Simulation summary

Task: estimate the r2SCAN result for Cd₂ZnSeTe₂ in Imm2.
Answer: formation energy -0.61 eV/atom

Task: estimate the MACE-MPA-0 (machine-learned potential) result for Ba₂PbSrO₄ in Cmmm.
Answer: formation energy -2.27 eV/atom

Q: What does PET-OMat-S (machine-learned potential) give for Hf2PdSb3 in P-4m2?
A: The formation energy is -0.47 eV/atom.

Task: estimate the r2SCAN result for Nb₄B₂SnS in P-6m2.
Answer: formation energy -0.77 eV/atom

Task: estimate the PBEsol result for Cs₂Na₂TiTe₄ in C222.
Answer: formation energy -0.90 eV/atom

Q: What does MACE-MPA-0 (machine-learned potential) give for Mo₂Ru₄CuAl in R-3m?
A: The formation energy is -0.10 eV/atom.

Q: What does LDA give for Hg₄S₂SeTe in Cm (remark: doubtful: it includes the strain energy of another functional's geometry)?
A: The formation energy is -0.12 eV/atom.

Q: What does r2SCAN give for PdCu₄ in I4/m?
A: The formation energy is -0.07 eV/atom.

Q: What does PBEsol give for SrCa₂TeSe₂ in Cm (remark: doubtful: it relaxed to a cell whose proportions differ from the given one's by over 8%)?
A: The formation energy is -1.91 eV/atom.

Q: What does SCAN give for Rb₂Ca₂SbBi in P4mm?
A: The formation energy is -0.87 eV/atom.

Q: What does PBEsol give for ScSb2Se3SBr in Cm?
A: The formation energy is -0.83 eV/atom.

Task: estimate the PBEsol result for Zn₂Sn₂AsBi₂Sb in P1.
Answer: formation energy 0.02 eV/atom

Task: estimate the TM result for Zr3CN2 in P-62m.
Answer: formation energy -1.09 eV/atom

Q: What does r2SCAN give for ordered Sn₀.₂₅Si₀.₆₂₅Ge₀.₁₂₅ in Pm?
A: The formation energy is 0.14 eV/atom.

Task: estimate the PET-OMat-S (machine-learned potential) result for TiZrSnS₂Se₄ in Cm (remark: doubtful: it includes the strain energy of another functional's geometry).
Answer: formation energy -0.93 eV/atom

Task: estimate the HSE06 result for Cs₄Mg₂Cd₂As₃P in Fmm2.
Answer: formation energy -0.61 eV/atom